DFT results

When InScN2 (#8) is calculated with PBEsol, the mean distance d_avg of the 4 nearest atoms from the Sc site is 2.093 Å.
When YScAlN3 (P21) is calculated with PBE, the mean distance d_avg of the 4 nearest atoms from the Sc site is 2.124 Å.
When YGaScN3 (#8) is calculated with PBEsol, the mean distance d_avg of the 4 nearest atoms from the Sc site is 2.074 Å.
When In2ScAlN4 (#8) is calculated with PBE, the mean distance d_avg of the 4 nearest atoms from the Sc site is 2.101 Å.